Computed values

B2GP-PLYP-D3(BJ)//ωB97X-D3(BJ) run on FeCl3 → FeCl2 + Cl (gas phase) (remark: not checked against measurements) finished: bond dissociation energy (BDE) at 0 K = 2.16 eV
DD-RSH-CAM run on WO3 (No. 14), Cu interstitial (Cu_i) finished: d_min(Cu–O), q = +3 = 1.76 Å, d_min(Cu–O), q = +2 = 1.96 Å, d_min(Cu–O), q = +1 = 2.23 Å
LAK on r2SCAN geometries run on amorphous In-Ga-Zn oxide (In:Ga:Zn = 1:2:1), Ga atom (bonded to 4 O; 2.79 Å from the defect) at interstitial H (charge -1; as a hydroxyl; nearest metals Ga at 2.4 Å, In at 2.5 Å, Ga at 2.8 Å, Ga at 2.9 Å and In at 3.0 Å) (remark: such values missed their lab check; a learned potential made the glass; it may ionize in a larger cell; metals trap two of the electrons, and in HSE06 such forms are almost never as stable as charge +1; includes a lasting rearrangement of the glass; the sign means little, as η is near 1) finished: ⁷¹Ga C_Q = 9.2 MHz
r2SCAN+rVV10 run on amorphous Si3N4 with 4.3 NH2 and 4.3 NH per nm², reaction N-H* + HfCp2Me2 → N-Hf(C5H5)2Me* + CH4 (HfCp2Me2 = bis(cyclopentadienyl)dimethylhafnium) at a full inhibitor layer of acetylacetone (enol) (bound by Hacac + NH2* → C5H7O2* + NH3; 3.4 per nm²), less one molecule per cell,, 1.16 nm² cell (remark: one patch of a glass that a learned potential made; the slab has a lower form) finished: Bader partial charge on the reacting N atom in the transition-state structure = -1.79 e, Bader partial charge on the reacting H atom in the transition-state structure = 0.37 e, Bader partial charge on the reacting Hf atom in the transition-state structure = 2.21 e, Bader partial charge on the reacting C atom in the transition-state structure = -0.43 e
transition-state theory on RPBE//r2SCAN+rVV10 run on Si(001)-(2×1) with spectator H adatoms and a single Sn atom buried directly below the reaction site, reaction SiHCl3(g) → SiHCl2* + Cl* (dissociative adsorption) at the two atoms of one dimer (bare Si and bare Si), surface cell area 2.36 nm² (remark: r2SCAN+rVV10 missed its lab check on barriers) finished: log10 of the reaction rate per free site in s⁻¹ from the gas at 1 Torr and 400 °C = -2.8, log10 of the reaction rate per free site in s⁻¹ from the gas at 1 Torr and 600 °C = -1.8, log10 of the reaction rate per free site in s⁻¹ from the gas at 1 Torr and 800 °C = -1.2, log10 of the reaction rate per free site in s⁻¹ from the gas at 1 Torr and 1000 °C = -0.7
harmonic transition-state theory on RPBE//rev-vdW-DF2 run on reaction NbH3(cyclo[CCHCHCHCH])(Cp)* → NbH3(Cp)* + cyclo[CCHCHCHCH]* on Si-terminated NbSi2(10-12) (remark: the surface itself rearranges) finished: log10 of the site-normalized backward rate constant in s⁻¹ at unit coverages, 300 °C = -1.6
transition-state theory on rev-vdW-DF2//r2SCAN+rVV10 run on amorphous SiO2 with 4.1 OH per nm², HfCl4 adsorbed on a full inhibitor layer of butyltrihydroxysilane (bound by Si(nBu)(OH)3 + H* → SiC4H11O2* + H2O; 2.8 per nm²), 1.45 nm² cell, gas at 10 Pa (remark: not checked against measurements; one patch of a glass that a learned potential made; the slab has a lower form; with estimated vibrations) finished: log10 of the fractional coverage of physisorbed or chemisorbed intact molecules in equilibrium with the gas at 250 °C, not counting reactions = -0.5
transition-state theory on optB88-vdW//r2SCAN+rVV10 run on clean (111) surface of copper, reaction CoCp2 → C10H9Co* + H* (by C-H scission; CoCp2 = bis(cyclopentadienyl)cobalt), A = 0.88 nm², P = 10 Pa (remark: r2SCAN+rVV10 missed its lab check on sticking probabilities) finished: Arrhenius Ea of the reaction from the adsorbed state at 250 °C = 1.00 eV, log10 of the forward rate constant from the adsorbed state (s⁻¹) at 250 °C = 2.2, base-10 logarithm of the reverse rate coefficient in s⁻¹ at 250 °C = 5.5, log10 of the reaction probability per surface collision at 250 °C = -5.0
ωB97M-V//ωB97X-D3(BJ) run on the gas-phase dissociation CH2FCHF2⁻ (in loosely held pieces) → CH2FCF2⁻ (as loosely held pieces) + H, parent molecule: 1,1,2-trifluoroethane (remark: not checked against measurements; the ion is at best metastable) finished: dissociation energy D_0 = 1.61 eV
ωB97M-V//ωB97X-D3(BJ) run on electron-attachment-induced fragmentation of vapor-phase TiH4 into TiH3⁻ and neutral H (remark: not checked against measurements) finished: thermochemical threshold Eth(0 K) = 1.05 eV
HSE06 on r2SCAN+rVV10 geometries run on layer-doped t-ZrO2 (P42/nmc, Y cation fraction 6.25%, adjacent cation planes parallel to the polar phase's ac plane filled in succession, charge compensated by vacancies on 1.56% of the O sublattice), Zr30Y2O63 supercell, zero stress (remark: the same calculation in r2SCAN+rVV10 missed its lab check) finished: ΔE vs. Pca2_1 = 10.7 meV per formula unit
harmonic transition-state theory on RPBE//rev-vdW-DF2 run on elementary step CH3C(C)O* + * → CH2C(C)O* + H* on Mo(110) finished: log10(kf/s⁻¹) at 200 °C = 6.1, log10(kf/s⁻¹) at 300 °C = 7.2, log10(kf/s⁻¹) at 400 °C = 8.0, log10 of the site-normalized backward rate constant in s⁻¹ at unit coverages, 300 °C = 6.4
GGA-PBEsol run on the Σ57 (227)[1-10] symmetric tilt grain boundary in CsCl-type RuAl (remark: not checked against measurements) finished: grain boundary energy = 1.841 J m-2
r2SCAN meta-GGA run on amorphous-phase InGaZnO4, O atom (bonded to 1 In and 2 Zn; 1.57 Å from the defect) at interstitial H (charge +1; as a hydroxyl; nearest metals Zn at 2.3 Å, Zn at 2.3 Å, Zn at 2.6 Å, Zn at 2.6 Å and In at 2.8 Å) (remark: not checked against measurements; a learned potential made the glass; without the cell's charged background, about 0.2 eV higher per unit of positive charge; with the core hole its sign may differ) finished: O 1s BE shift (initial state only) vs. mean O BE of the defect-free film = 0.10 eV, initial-state ΔBE(O 1s) vs. the same atom without the defect = 0.41 eV
r2SCAN on r2SCAN+rVV10 geometries run on organosilicate glass (SiCOH) with 25% of its bridges as Si-CH2-Si (Si32C16O48H32 model), reaction Si-O + NH3 → Si-NH2 + H-O of one molecule with one Si-O bond, local geometry of one site selected for a low transition state: Si–O 1.62 Å, Si–O–Si 135°, 4 O nearest neighbours at the attacked Si, 2 Si at the leaving O (remark: the same calculation in r2SCAN+rVV10 missed its lab check on reaction energies; the glass is a bond-switching model) finished: energy of the product minus that of the free molecule plus the empty glass = 0.52 eV
scalar-relativistic MP2 run on an isolated pair of neutral C and Br atoms, lowest electronic state found, relative to the separate atoms (remark: not checked against measurements) finished: interaction energy at a separation of 0.9 Å = 62.89 eV, interaction energy at a separation of 1 Å = 36.71 eV, interaction energy at a separation of 1.1 Å = 20.19 eV, interaction energy at a separation of 1.2 Å = 9.999 eV, interaction energy at a separation of 1.3 Å = 3.837 eV, interaction energy at a separation of 1.4 Å = 0.208 eV
r2SCAN+rVV10 run on atomic O adsorbed on bare In0.5Ga0.5As(110), coverage 0.69 per nm² (remark: the alloy is an ordered stand-in; a bond of the surface opens) finished: surface deformation energy = 0.99 eV, adsorbate-slab interaction energy, excluding deformation energies = -5.52 eV, non-local dispersion part of the adsorption energy = -0.07 eV, change in zero-point energy upon adsorption = 0.08 eV, highest normal-mode wavenumber of the adsorbate in the harmonic approximation = 730 cm^-1
r2SCAN+rVV10 run on 6-coordinate surface site on α-AlF3(01-12), ligand transfer F* + Hhfac → hfac* + HF, which hands hfac to a top Al atom (originally bonded to 6 F), surface unit cell of 1.92 nm² (remark: not checked against measurements) finished: E_ads of the reactant prior to reaction (more negative = stronger binding) = -1.89 eV, overall reaction energy, separated reactants to separated products = -1.02 eV, reaction energy to the adsorbed products, referenced to the separated reactants, excluding desorption = -2.19 eV, energy of the desorbed gaseous product relative to its adsorbed state = 1.17 eV, net reaction energy including product desorption, relative to the separated reactants, for the lowest-energy surface form found = -1.24 eV
r2SCAN on HSE06 geometries run on AlN, O interstitial (O_i), charge -1, spin 1/2, about Cs symmetry, nucleus: Al with 4 N at 1.77 to 1.91 Å, 1.77 Å from the atom with the most spin (remark: this charge is never the stable one; the isotropic part lacks core polarization) finished: a_iso(²⁷Al) = -28.2 MHz, ²⁷Al dipolar hyperfine coupling b (A∥ = a_iso + 2b) = 1.86 MHz
RPBE ΔSCF on r2SCAN+rVV10 geometries run on clean CoSi2(111) surface with Si–Co–Si trilayer termination, Cl atom (in Cl3Zr; bonded to Zr) of reacted ZrCl4 (split into Cl3Zr (on Co and Si) and Cl (on Co and Si)), adsorbed at an areal density of 0.91/nm² (remark: not checked against measurements; other products may be lower) finished: chemical shift of the chlorine 2p3/2 binding energy relative to chlorine bonded to zirconium in ZrCl4 vapour, corrected by adding the work function of the adsorbate-free surface = -2.70 eV
HSE06 ΔSCF on r2SCAN+rVV10 geometries run on bare wurtzite ZnO(10-10) surface, C atom (in C9H24HfN3; bonded to 2 H, N and C; one of 3 alike) of the adsorbed product of the step Hf(NEtMe)4 → Hf(NEtMe)3* + NEtMe*, adsorbed at an areal density of 0.75/nm² (remark: its lab check passed, but had no case like this; the product may have lower forms) finished: binding energy Eb of the carbon 1s level with respect to the vacuum level of the surface without adsorbates (calibrated to one measured line) = 290.83 eV
optB88-vdW//rev-vdW-DF2 run on CH3 on Pt(111), 1.29 nm² surface supercell (remark: at best metastable in rev-vdW-DF2; a forced packing, past saturation) finished: E_ads per adsorbate at 11.7 nm⁻² (average, negative = bound) = -1.42 eV
r2SCAN ΔSCF run on amorphous 5:1:3 indium-gallium-zinc oxide, random atom, defects: none (remark: not checked against measurements; a learned potential made the glass) finished: average Ga 2p binding energy shift of 8 sites with respect to the Ga average in the defect-free film = -0.04 eV, minimum ΔEB(Ga 2p) over 8 sites, referenced to the mean for Ga in the defect-free film = -0.52 eV, shift in Ga 2p core-electron binding energy (ΔCEBE) from the Ga average of the film without defects, maximum of 8 sites = 0.34 eV, 1σ spread of the Ga 2p core-level binding-energy shift over 8 sites = 0.28 eV, average In 3d binding energy shift of 8 sites with respect to the In average in the defect-free film = -0.05 eV, minimum ΔEB(In 3d) over 8 sites, referenced to the mean for In in the defect-free film = -0.22 eV
ωB97X-D3(BJ) run on gaseous MoHCl⁺, sextet, rearranged, cation of: chlorohydridomolybdenum finished: harmonic wave number ν̃ of vibration 1 of 3 in order of increasing energy = 209 cm^-1, harmonic wave number ν̃ of vibration 2 of 3 in order of increasing energy = 490 cm^-1, harmonic wave number ν̃ of vibration 3 of 3 in order of increasing energy = 2929 cm^-1
scalar-relativistic PBE0 run on isolated system of one neutral potassium atom and one neutral vanadium atom, lowest unrestricted SCF solution located (remark: unlike r2SCAN's) finished: net number of unpaired spins at a separation of 2 Å = 4, net number of unpaired spins at a separation of 2.2 Å = 4
r2SCAN meta-GGA run on Si (Fd-3m) with N on 1.85% of the Si sites (9.2×10²⁰ cm⁻³), periodic array of neutral dopants, at the undoped r2SCAN lattice, site symmetry 3m, no spin-orbit coupling (remark: not checked against measurements; another form is close in energy, and other methods may prefer it) finished: calculated doping-induced band gap change between the host-like band edges = 0.042 eV
ωB97M-V//ωB97X-D3(BJ) run on gas-phase dissociation Rh(Me-amd)⁺ → Rh⁺ + Me-amd, Me-amd: N,N'-dimethylacetamidinato (remark: not checked against measurements; an atom's spin-orbit lowering may be too small) finished: dissociation energy D_0 = 3.83 eV
HSE06 ΔSCF on r2SCAN+rVV10 geometries run on hydroxylated monoclinic HfO2(-111), with 2.3 terminal OH and 2.3 bridging OH per nm², surface Hf atom (bonded to 6 O, and to O of the adsorbate; 1.6 Å below the adsorbate-free surface's top heavy atom; one of 2 alike) beside the adsorbed product of the step O-H* + Hf(OiPr)4 → O-Hf(OiPr)3* + iPrOH, coverage 0.76 per nm² (remark: its lab check passed, but had no case like this; its calibration, in a metal, may not carry over; the product may have lower forms; less sure for a transition metal in a compound) finished: binding energy Eb of the hafnium 4f7/2 level with respect to the vacuum level of the surface without adsorbates (calibrated to one measured line) = 21.48 eV
B2GP-PLYP-D3(BJ)//ωB97X-D3(BJ) run on gas-phase reaction e + ScH → Sc⁺ + H + 2e (remark: not checked against measurements; a ground state's spin is unsure) finished: thermochemical threshold Eth(0 K) = 8.59 eV
ωB97M-V/SMD//B3LYP-D4 run on aqueous cleavage of the Sn-O bond of Sn(CH3)(OH)2-OSn(OH)2CH3 (a cluster model of a tin-oxo resist) by acid hydrolysis with H3O⁺, with 3 extra water molecules treated explicitly, 1 mol L⁻¹ etchant, via hydrolysis (remark: this method missed its lab check; rough, as its top isn't a saddle; the metal has fewer neighbors than in many solids, so may react far more easily than its film; the metal may hold too few waters; ωB97M-V's barriers on metals are below measured ones; forms with a further bridge, which can be much lower, were left out) finished: ΔG‡(25 °C, largest rise from reactants or any earlier minimum) = 12.4 kJ/mol, log10(k_Eyring/s⁻¹) per bond at 25 °C with 1 mol/L etchant = 10.6
HSE06 on r2SCAN geometries run on amorphous In-Ga-Zn oxide (In:Ga:Zn = 1:1:4), Zn atom (bonded to 3 O and 1 H; to 4 O without the defect; 1.67 Å from the defect) at an O vacancy holding one H (charge -1; as H on metal; the missing O was bonded to 1 Ga and 2 Zn; nearest metals Zn at 1.6 Å, Zn at 1.7 Å, Zn at 2.1 Å, Zn at 2.2 Å and Zn at 3.3 Å) (remark: such values missed their lab check; a learned potential made the glass; it may ionize in a larger cell; metals trap two of the electrons, and in HSE06 such forms are almost never as stable as charge +1; includes a lasting rearrangement of the glass) finished: QCC C_Q for Zn-67 = 42.1 MHz
scalar-relativistic r2SCAN run on isolated system of one neutral lithium atom and one neutral mercury atom, most stable electronic state found, E = 0 for the dissociated atoms (remark: not checked against measurements) finished: interaction energy at a separation of 0.125 Å = 9863.6 eV, interaction energy at a separation of 0.15 Å = 7000.0 eV, interaction energy at a separation of 0.2 Å = 3879.9 eV, interaction energy at a separation of 0.25 Å = 2389.9 eV, interaction energy at a separation of 0.3 Å = 1580.2 eV, interaction energy at a separation of 0.35 Å = 1086.4 eV